DFT results

When rhombohedral N2 Na1 W1 [R-3m, no. 166] is calculated with r²SCAN, the median-to-maximum ratio of the plasma frequencies along the three principal axes is 1, the solar absorptance of a flat surface is 57 %, the visible light transmission (VLT) at 10 nm film thickness is 58 %, the plasmonic FOM (−Re ε/Im ε) at 633 nm is 0.00, the reflectivity R(λ = 633 nm) is 26 % and the reflectance difference between polarizations at 633 nm is 5 points.
When Na2BaCd4 [I4/mmm] is calculated with r²SCAN, the median-to-maximum ratio of the plasma frequencies along the three principal axes is 0.88, the solar absorptance of a flat surface is 33 %, the visible light transmission (VLT) at 10 nm film thickness is 25 %, the plasmonic FOM (−Re ε/Im ε) at 350 nm is 2.13, the reflectivity R(λ = 350 nm) is 74 % and the reflectance difference between polarizations at 350 nm is 9 points.
When Y2GaSiI2 [P3m1] is calculated with r²SCAN, the median-to-maximum ratio of the plasma frequencies along the three principal axes is 1, the solar absorptance of a flat surface is 62 %, the visible light transmission (VLT) at 200 nm film thickness is 1 %, the plasmonic FOM (−Re ε/Im ε) at 555 nm is 0.00, the reflectivity R(λ = 555 nm) is 33 % and the reflectance difference between polarizations at 555 nm is 3 points.
When AlHf3S6 [I41/amd] is calculated with r2SCAN+rVV10, the median-to-maximum ratio of the plasma frequencies along the three principal axes is 1, the solar absorptance of a flat surface is 68 %, the visible light transmission (VLT) at 10 nm film thickness is 69 %, the plasmonic FOM (−Re ε/Im ε) at 633 nm is 0.00, the reflectivity R(λ = 633 nm) is 28 % and the reflectance difference between polarizations at 633 nm is 6 points.
When hexagonal pentacopper silicide [P-62m, no. 189] is calculated with r²SCAN, the median-to-maximum ratio of the plasma frequencies along the three principal axes is 0.83, the solar absorptance of a flat surface is 28 %, the visible light transmission (VLT) at 10 nm film thickness is 34 %, the plasmonic FOM (−Re ε/Im ε) at 633 nm is 1.01, the reflectivity R(λ = 633 nm) is 71 % and the reflectance difference between polarizations at 633 nm is 16 points.
When 1T-RhTe2 [P-3m1] is calculated with r²SCAN, the median-to-maximum ratio of the plasma frequencies along the three principal axes is 1, the solar absorptance of a flat surface is 40 %, the plasmonic FOM (−Re ε/Im ε) at 1064 nm is 0.39, the reflectivity R(λ = 1064 nm) is 61 % and the reflectance difference between polarizations at 1064 nm is 19 points.
We ran r2SCAN+rVV10 on Bi3Te2S2 [C2/m] and found that its median-to-maximum ratio of the plasma frequencies along the three principal axes is 0.95, its solar absorptance of a flat surface is 54 %, its visible light transmission (VLT) at 200 nm film thickness is 0.00 %, its plasmonic FOM (−Re ε/Im ε) at 555 nm is 0.00, its reflectivity R(λ = 555 nm) is 48 % and its reflectance difference between polarizations at 555 nm is 15 points.
We ran r²SCAN on trigonal I1 La1 Si1 [P-3m1, no. 164] and found that its median-to-maximum ratio of the plasma frequencies along the three principal axes is 1, its solar absorptance of a flat surface is 55 %, its visible light transmission (VLT) at 200 nm film thickness is 1 %, its plasmonic FOM (−Re ε/Im ε) at 555 nm is 0.00, its reflectivity R(λ = 555 nm) is 28 % and its reflectance difference between polarizations at 555 nm is 9 points.
We ran r²SCAN on CaCd2 [P63/mmc] and found that its median-to-maximum ratio of the plasma frequencies along the three principal axes is 1, its solar absorptance of a flat surface is 28 %, its visible light transmission (VLT) at 10 nm film thickness is 30 %, its plasmonic FOM (−Re ε/Im ε) at 800 nm is 0.92, its reflectivity R(λ = 800 nm) is 75 % and its reflectance difference between polarizations at 800 nm is 6 points.
When As2Se [C2/m] is calculated with r²SCAN (remark: only rough, in a semimetal), the median-to-maximum ratio of the plasma frequencies along the three principal axes is 0.97.
When ThTe2S [Cmcm] is calculated with r2SCAN+rVV10, the median-to-maximum ratio of the plasma frequencies along the three principal axes is 1, the solar absorptance of a flat surface is 44 %, the visible light transmission (VLT) at 10 nm film thickness is 53 %, the plasmonic FOM (−Re ε/Im ε) at 633 nm is 0.14, the reflectivity R(λ = 633 nm) is 50 % and the reflectance difference between polarizations at 633 nm is 32 points.
When rhombohedral Sc1 Te2 Y1 [R-3m, no. 166] is calculated with r²SCAN, the median-to-maximum ratio of the plasma frequencies along the three principal axes is 0.99, the solar absorptance of a flat surface is 47 %, the visible light transmission (VLT) at 10 nm film thickness is 80 %, the plasmonic FOM (−Re ε/Im ε) at 633 nm is 0.59, the reflectivity R(λ = 633 nm) is 41 % and the reflectance difference between polarizations at 633 nm is 7 points.